Calculated properties

formula & space group & system & functional & remark & result \\
\hline
C13H16Ru & P212121 & at 8 GPa & HISS & - & calculated E$_g$ (direct) 4.566 eV \\
Ag2Zn2F7 & C2/m & - & DFT (PBEsol) & - & ΔH$_f$ -1.63 eV per atom \\
rhombohedral SnPb$_4$Se$_5$ & R$\bar{3}$m & +1.2% uniaxial strain along [1-100] & DFT (PBEsol) & - & strain energy 0.619 meV atom⁻¹; uniaxial stress σ (positive in tension) 0.641 GPa \\
SrCaY4O8 & F-43m, No. 216 & -1.6% (001) biaxial strain & hybrid DFT (HSE06) & - & calculated VBM–CBM gap 5.56 eV \\
stannite Cu$_2$HgSnS$_4$ & - & - & hybrid DFT (HSE06) & doubtful: it includes the strain energy of another functional's geometry & ΔH$_f$ -0.39 eV per atom \\
NdNi4Cu & No. 65 & +0.75% (001) biaxial strain & DFT (PBEsol) & - & out-of-plane strain normal to (001) -0.598 % \\
orthorhombic Nb$_2$PtPd$_3$ & Pmm2 & -1.5% biaxial strain in the (100) plane & DFT (r2SCAN) & - & density of states within about 0.2 eV of the Fermi energy 0.605 states/eV per atom; strain energy 8.537 meV atom⁻¹; mean in-plane stress (negative in compression) -5.581 GPa \\
He & P63/mmc & at 1.5 GPa & r2SCAN+D3(BJ) & - & C$_{33}$ 13.59 GPa; C$_{44}$ 2.99 GPa; isotropic Poisson ratio (VRH) 0.278 \\